| Formula | Symmetry | System | Method | Average volume per atom [Å³ per atom] |
|---|---|---|---|---|
| Ga2AlBAs4 | R3m | - | DFT-PBEsol | 20.4 |
| Pb3SnS3Se | R3m, #160 | - | DFT-PBEsol | 25.8 |
| Ta3W6Nb2Mo | Immm, #71 | - | r2SCAN+D3(BJ)-ATM+SOC | 16.5 |
| ZrSn2S2Se4 | P3m1, #156 | +2.4% uniaxial strain along [0001] | HSE06+D3(BJ) | 23.9 |
| Ge4SnSSe4 | R3m | +1.5% uniaxial strain along [1-100] | PET-MAD-S 1.6 (machine-learned potential) | 24.2 |
| CdZn6Te7 | R3m, #160 | - | PET-OMAD-S (machine-learned potential) | 28.8 |
| Nb2Ag | I4/mmm, #139 | - | DFT-r2SCAN | 17.7 |
| wurtzite AlP | P6_3mc, #186 | at 1 GPa | PET-MAD-S 1.6 (machine-learned potential) | 20.3 |
| Sc2InO | R-3m, #166 | - | HISS | 16.6 |
| Rb2PdF5 | P4/mmm, #123 | +1.2% biaxial strain in the (100) plane | rev-vdW-DF2 | 20.0 |
| Ge3S2Se4 | P-3m1, #164 | - | rVV10 | 22.7 |
| Fr2AgScBr2Cl4 | I4/mmm, #139 | - | PET-MAD-S 1.6 (machine-learned potential) | 30.7 |